Task: estimate the HSE06 hybrid DFT result for Au$_2$Cu$_3$AgIn$_8$ (P1, no. 1) (remark: doubtful: it includes the strain energy of another functional's geometry).
Answer: formation energy referenced to the C2/m phases of AuAg$_2$In$_4$ and AuCu$_2$In$_4$ 6.495 meV/atom